{"formula": "hexagonal MoAs (molybdenum monoarsenide)", "sg": "P-6m2", "case": "(11-20) facet, 5.0 Å slab", "xc": "DFT (LDA)", "calculated band gap [eV]": 0.00}
{"formula": "monoclinic Rb5H3Cl2", "sg": "C2/m", "case": "(010) facet, 6.5 Å slab", "xc": "DFT-r2SCAN", "remark": "doubtful: the cells may differ in a second way, such as a distortion that only some of them made, so their differences needn't come from the stated change", "γ_surf [J/m2]": 0.26}